At the r2SCAN+rVV10 level, rhombohedral Y5Li3Te8 (space group #166) shows a shear modulus of 28 GPa and a Young's modulus of 71 GPa.
At the DFT-r2SCAN level, rhombohedral tricadmium silicate (space group #160) shows a shear modulus of 32 GPa and a Young's modulus of 88 GPa.
At the DFT-r2SCAN level, rhombohedral sodium bismuthate (space group #167) shows a shear modulus of 24 GPa and a Young's modulus of 64 GPa.
At the r2SCAN+rVV10 level, GeSe2 (space group Fd-3m) shows a shear modulus of 24 GPa and a Young's modulus of 63 GPa. Experimentally, GeSe2 (amorphous) has a shear modulus of 10 GPa and a Young's modulus of 27.5 GPa.